Computed values

BeCuSn2As4 [I-42m, No. 121]
functional: DFT-LDA
remark: doubtful: it includes the strain energy of another functional's geometry
formation energy: -0.03 eV/atom

CdPb3S3Se [R3m]
functional: optB86b-vdW
formation energy: -0.64 eV/atom

Ca4MgTe4S [Immm, No. 71]
functional: DFT-LDA
formation energy: -1.64 eV/atom

CsSnTlCl6 [P312, No. 149]
functional: r2SCAN+SOC
formation energy: -1.28 eV/atom

Y3AsS2 [P-3m1]
functional: GGA-PBEsol
formation energy: -1.98 eV/atom

LaIrSn3 [I4mm, No. 107]
functional: rMS-RPBEl
formation energy: -0.63 eV/atom

TiW3CN3 [P-6m2]
functional: GGA-PBEsol
formation energy: -0.82 eV/atom

ordered GeS1.5Se0.5 [Cm, No. 8]
functional: vdW-DF3-opt1
formation energy: -0.33 eV/atom

TaRuNiCu [I-4m2, No. 119]
functional: GGA-PBEsol
formation energy: -0.16 eV/atom

AlSe [R-3m, No. 166]
functional: r2SCAN meta-GGA
remark: doubtful: it includes the strain energy of another functional's geometry
formation energy: -0.83 eV/atom

Sn3S2Te [P-3m1]
functional: TM
remark: doubtful: it includes the strain energy of another functional's geometry
formation energy: -0.41 eV/atom

ScHfSn [P4/nmm, No. 129]
functional: PET-OMat-S (machine-learned potential)
formation energy: -0.49 eV/atom

NbTiMo4 [Cmm2, No. 35]
functional: SevenNet-l3i5 (machine-learned potential)
formation energy: -0.10 eV/atom

Ga3AlSbP2N [Pmm2, No. 25]
functional: r2SCAN+SOC
formation energy: -0.40 eV/atom

TaAsS [P21/c, No. 14]
functional: r2SCAN meta-GGA
formation energy: -0.60 eV/atom

NaAgCdGeSe4 [I-4, No. 82]
functional: vdW-DF3-opt1
formation energy: -0.49 eV/atom

Hf2RuRh [Fm-3m, No. 225]
functional: GGA-PBEsol
formation energy: -0.80 eV/atom

CoNiCu [P4mm, No. 99]
functional: BEEF-vdW
formation energy: 0.09 eV/atom

CaRh3GaGe [P-6m2, No. 187]
functional: r2SCAN+D3(BJ)-ATM+SOC
formation energy: -0.73 eV/atom

MgLuScIn [F-43m, No. 216]
functional: r2SCAN meta-GGA
formation energy: -0.34 eV/atom

Cu2InAlSSe3 [P1]
functional: GGA-PBEsol
formation energy: -0.54 eV/atom

BaAgAuSiSe4 [C2, No. 5]
functional: DFT-LDA
formation energy: -0.74 eV/atom

Rh3P3I5Br [P31m, No. 157]
functional: vdW-DF2
formation energy: -0.47 eV/atom

BaAlSiF [P4/nmm]
functional: BLYP
remark: doubtful: it includes the strain energy of another functional's geometry
formation energy: -1.74 eV/atom